Q: What does r²SCAN give for P on Ga's site in zinc-blende GaP (space group F-43m) (charge 0, C3v symmetry)?
A: The mean separation of the defect's phosphorus atom from 3 neighbouring phosphorus atoms in a cell of 64 lattice sites sampled at one k-point is 2.226 Å and the net μ$_{spin}$ is 0 μ_B.